Simulation summary

r2SCAN run on TiWN in I41md, P substituting for N, 1 in 10 finished: a = 4.298 angstrom, lattice parameter c = 7.993 angstrom, average distance from the dopant site to its 6 nearest neighbors = 2.303 angstrom, relative change in mean atomic volume = 3.409 %
HSE06 run on tetragonal Cs1 Na2 Rb1 Se2 in P4mm, #99 finished: a = 4.940 angstrom, lattice parameter c = 8.029 angstrom, mass density = 3.578 g cm⁻³, mean nearest-neighbour distance = 3.176 angstrom, average nearest-neighbor distance around Se (CN = 4) = 2.952 angstrom
r2SCAN run on orthorhombic La1 N2 O1 Ta1 in Pmc2₁, #26, lutetium replacing lanthanum (8-fold site), site fraction 1/8 finished: a = 8.113 angstrom, lattice parameter b = 5.683 angstrom, lattice parameter c = 5.700 angstrom, average distance from the dopant site to its 8 nearest neighbors = 2.579 angstrom, relative change in mean atomic volume = -1.386 %
HSE06 run on tetragonal gallium sesquitelluride in I4₁md, #109, arsenic replacing tellurium (2-fold site), site fraction 1/18 finished: a = 7.727 angstrom, lattice parameter c = 12.04 angstrom, average distance from the dopant site to its 2 nearest neighbors = 2.460 angstrom, relative change in mean atomic volume = -0.453 %
PBEsol run on WO3 in Pbcn, Hf substituting for W, 1 in 8 finished: a = 7.698 angstrom, lattice parameter b = 7.698 angstrom, lattice parameter c = 7.698 angstrom, average distance from the dopant site to its 6 nearest neighbors = 2.037 angstrom, relative change in mean atomic volume = 4.155 %
r2SCAN run on monoclinic Mo1 Ru2 in C2/m, #12 finished: a = 9.967 angstrom, lattice parameter b = 2.728 angstrom, lattice parameter c = 6.459 angstrom, mass density = 11.62 g cm⁻³, mean nearest-neighbour distance = 2.627 angstrom, angle β between the conventional lattice vectors a and c = 104.0 °
r2SCAN run on orthorhombic Al2 Cu1 Pt1 Ru2 in Cmmm, #65 finished: a = 4.187 angstrom, lattice parameter b = 12.65 angstrom, lattice parameter c = 3.006 angstrom, mass density = 10.74 g cm⁻³, mean nearest-neighbour distance = 2.570 angstrom, shortest interatomic distance = 2.566 angstrom
PBEsol run on tetragonal Fe4 Hf5 Pd1 in P4/mmm, #123 finished: a = 3.078 angstrom, lattice parameter c = 16.28 angstrom, mass density = 13.16 g cm⁻³, mean nearest-neighbour distance = 2.699 angstrom, shortest interatomic distance = 2.678 angstrom